Calculated properties

r²SCAN predicts that LaNi3In6(102) surface [Pmmn] (NSP calculation) has a γ_surf of 1.07 J/m^2.
r²SCAN predicts that Pm3CO2(10-1) surface [C2/c] has a γ_surf of 1.00 J/m^2.